Calculated properties

Q: What does PBEsol, with the gap widened to HSE06's give for pseudobrookite-type Sc2TiO5 (carriers: holes)?
A: The electronic permittivity with the gap widened to HSE06's is 4.1 and the static permittivity with the gap widened to HSE06's is 22.7.